- Hf on Ti's site in amorphous Ti47N33O20, mean over sites: PBEsol on r2SCAN geometries (remark: not checked against measurements; a learned potential made the glass; sites were chosen for an easy hop of the host's atom) binding energy with an adjacent titanium vacancy, positive when binding is favorable 0.25 eV, barrier to jump into a neighbouring Ti vacancy 1.02 eV, ΔEa vs Ti self-diffusion, vacancy hop (barrier difference − binding) -0.28 eV